Q: What does rev-vdW-DF2 give for Sc(acac)3 adsorbed on Al/Sc-terminated Al3Sc(111) precovered with 10.3 Sc per nm² (2.03 nm² cell, acac: acetylacetonate) (remark: the surface itself rearranges; it may split as it lands)?
A: The longest carbon-oxygen bond length in the adsorbate is 1.49 Å.

Q: What does rev-vdW-DF2 give for MoO2(acac)2 adsorbed on Mo(110) precovered with 5.7 CH3 per nm² (1.75 nm² cell, acac: acetylacetonate)?
A: The longest carbon-oxygen bond length in the adsorbate is 1.44 Å.